Crystal & Space group & System & Theory & Work function [eV] \\
\hline
Al8Cu6LaTlO24 & Pm-3, cubic & (100) slab & r2SCAN & 5.82 \\
In26Zr & I4/mmm, tetragonal & (103) slab & PBEsol & 3.98 \\